First-principles data

With ωB97X-D3(BJ), we obtain for gaseous GaI⁺ (doublet, cation of: gallium monoiodide) (remark: the ion may have a lower form) a gallium–iodine distance of 2.441 Å.